CoF2·2H2O (P-1) by HSE06 => computed energy gap 5.09 eV
matlockite-type BaBrF (P4/nmm) by r2SCAN+SOC => SOC-induced split-off energy of the valence band 0.53 eV, energy separation of the spin-split valence bands 0.00 meV, spin-splitting coefficient α_VB 0.00 eV Å, conduction-band spin splitting 0.00 meV, conduction-band spin-splitting constant α 0.00 eV Å
AgHgBr4 (C2/m) by HSE06 => largest unsigned sphere-projected magnetic moment among silver sites 0.31 Bohr magnetons, largest unsigned sphere-projected magnetic moment among bromine sites 0.25 Bohr magnetons
AuYO2 (P63/mmc) by r2SCAN => nearest-neighbour Au–O distance 2.02 Å, nearest-neighbour Y–O distance 2.28 Å